DFT results

We ran PET-OMAD-S (machine-learned potential) on tetragonal YScPt$_2$Sb$_2$ in P-4m2 and found that its v$_t$ (polycrystal) is 2.354 km/s and its Debye temperature derived from elastic moduli is 278.8 K.
We ran r2SCAN on triclinic AgZn$_3$InTe$_5$ in P1 and found that its v$_t$ (polycrystal) is 1.857 km/s and its Debye temperature derived from elastic moduli is 197.5 K.